Simulation summary

[rev-vdW-DF2] ScSb3Se4Te2 (Cm, monoclinic), ultrathin sheet, 1L nanosheet: E_f = -0.51 eV per atom